Compound; Space group; Case; Method; Average outward movement of the atoms coordinating the defect site [angstrom]; Largest atomic shift in the host crystal [angstrom]
ordered Ga0.5Al0.5As; C222, no. 21; neutral As vacancy (site 2 of 2), 24-atom cell; PBE; -0.099; 0.495